- CoBr₂·2H₂O (C2/m, no. 12): r2SCAN+U+rVV10 average volume per atom 14 Å³ per atom
- Sr2YPtO6 (P21/c): r2SCAN average volume per atom 14 Å³ per atom